Computed values

NiZnSn₂, (101̄0) thin film, roughly 7 Å in thickness, outermost Sn sites occupied by Al; GGA-PBEsol; vacuum work function: 4.3 eV
In2PAs, (11-20) film, about 10 Å thick ({110} on the underlying cubic axes), with Sb for the outermost In; GGA-PBE; vacuum work function: 4.6 eV
hexagonal MoPb₂(0001) (P6₄22), 5.0 Å thin film; GGA-PBEsol; vacuum work function: 3.8 eV
orthorhombic Ru₂CuAl(100) (Pmn2₁), 8.6 Å thin film; PW91; vacuum work function: 4.9 eV
bct Sn(101) (I4/mmm), 11.0 Å thin film; GGA-PBE; vacuum work function: 4.1 eV; vs observed: Sn (I41/amd): work function = 4.5 eV
Pt2Ga3 (P-3m1), (0001) surface, 15.8 Å film; GGA-PBE; vacuum work function: 4.4 eV
orthorhombic MoAl₂(010) (Cmmm), 12.1 Å thin film; PW91; vacuum work function: 4.4 eV
WSi₂, (001) thin film, roughly 12 Å in thickness, outermost Si sites occupied by Ge; RPBE; vacuum work function: 4.2 eV
hexagonal YAuZn₄(112̄0) (P6/mmm), 8.8 Å thin film; GGA-PBEsol; vacuum work function: 3.3 eV
monoclinic YCI (C2/m), two-dimensional (2D) nanosheet, 1 layer thick; LDA; vacuum work function: 4.7 eV
orthorhombic Hf₃CN₂(001) (Immm), 9.6 Å thin film; LDA; vacuum work function: 2.8 eV
monoclinic WMoNi₄(100) (C2/m), 15.2 Å thin film; GGA-PBEsol; vacuum work function: 5.2 eV
delta-TaNi₃(100), 4.2 Å thin film; GGA-PBEsol; vacuum work function: 4.8 eV
epsilon-TaN(101̄0) (P6̄2m), 15.1 Å thin film; PW91; vacuum work function: 3.5 eV; vs observed: TaN (phase not stated): work function = 4.3 eV (film, approximate, gate metal)
hexagonal NbMoN₂(112̄0) (P6̄m2), 5.9 Å thin film; GGA-PBE; vacuum work function: 4.0 eV
monoclinic Pd₂GeSi(100) (P2₁), 4.9 Å thin film; GGA-PBE; vacuum work function: 4.5 eV